DFT results

AlIn2P2As (Cm) / r²SCAN+D3(BJ) (remark: doubtful: it includes the strain energy of another functional's geometry) / formation energy: -0.4 eV/atom
HgZnTe2 (R3m) / r²SCAN+D4 (remark: doubtful: it includes the strain energy of another functional's geometry) / formation energy: -0.3 eV/atom
GaAl$_{2}$PAs$_{2}$ (P3m1) / r²SCAN+D3(BJ) (remark: doubtful: it includes the strain energy of another functional's geometry) / formation energy: -0.6 eV/atom
ZnSiN2 (P3m1) / optB88-vdW / formation energy: -0.6 eV/atom
CdZnTe$_{2}$ (R3m) / PBE+D3(BJ) / formation energy: -0.3 eV/atom
tetragonal Na$_{3}$PS$_{4}$ / r²SCAN+D3(BJ) (remark: doubtful: it includes the strain energy of another functional's geometry) / formation energy: -1.1 eV/atom
ZnCdIn4O8 (F-43m) / DFT-LDA / formation energy: -1.7 eV/atom
Ge$_{3}$Sb$_{6}$SeS$_{2}$Te$_{9}$, atomically thin sheet / DFT (PBEsol) / formation energy: -0.1 eV/atom
Mg3NiF8 (P2/m) / DFT (PBE) / formation energy: -3.0 eV/atom
In2AlP2Sb (P-3m1) / PET-MAD-S 1.6 (machine-learned potential) / formation energy: -0.1 eV/atom
orthorhombic Cu₂SeSO₈ (Amm2) / DFT (PBEsol) / formation energy: -0.9 eV/atom
Zn$_{4}$Se$_{3}$S (P$\bar{4}$3m) / DFT (PBE) / formation energy: -0.7 eV/atom